Computed values

At the DFT-r2SCAN level, monoclinic MoTiGe2 (C2/c) (treated as non-magnetic) shows a density of 7.42 g/cm³, a cohesive energy of 4.92 eV/atom and a states at Fermi level of 0.547 per eV per atom. According to r2SCAN+U, triclinic Cr2Ho2O7 (P1) has a density of 7.22 g/cm³ and an energy above competing phases of 34 meV/atom. According to SCAN, Be2NH (R-3m) has a density of 1.97 g/cm³. At the r2SCAN+U level, triclinic VFeTm4O10 (P1) shows a density of 8.11 g/cm³ and an energy above competing phases of 60 meV/atom. At the DFT-r2SCAN level, tetragonal SnZnAu3Fe3Mo (P4/nmm) shows a density of 11.98 g/cm³, an energy above competing phases of 136 meV/atom, a cohesive energy of 3.80 eV/atom and a states at Fermi level of 0.53 per eV per atom. According to DFT-r2SCAN, cubic Co2Sc (Fd-3m) has a density of 6.60 g/cm³, an energy above competing phases of -49 meV/atom, a cohesive energy of 4.77 eV/atom and a states at Fermi level of 0.98 per eV per atom. At the DFT-r2SCAN level, tetragonal Pd2ZnSiO5 (I4_1/a) shows a density of 5.21 g/cm³, an energy above competing phases of 194 meV/atom and a cohesive energy of 4.62 eV/atom. At the DFT-r2SCAN level, tetragonal GaScCaH2 (I4mm) shows a density of 3.48 g/cm³, an energy above competing phases of 46 meV/atom, a cohesive energy of 3.36 eV/atom and a states at Fermi level of 0.18 per eV per atom. According to DFT-r2SCAN, orthorhombic Ru6Si (Cmcm) has a density of 11.06 g/cm³, an energy above competing phases of 143 meV/atom, a cohesive energy of 6.11 eV/atom and a states at Fermi level of 0.70 per eV per atom. At the DFT-r2SCAN level, Na6CaTi7Te14 (P-3) shows a density of 5.03 g/cm³ and a cohesive energy of 3.64 eV/atom. According to r2SCAN+rVV10, monoclinic RhSiSe3Cl (Cm) has a density of 4.71 g/cm³, an energy above competing phases of 20 meV/atom and a cohesive energy of 4.06 eV/atom. According to r2SCAN+rVV10, trigonal Pt3CTe (P-3) has a density of 12.69 g/cm³, an energy above competing phases of 167 meV/atom, a cohesive energy of 5.70 eV/atom and a states at Fermi level of 0.63 per eV per atom.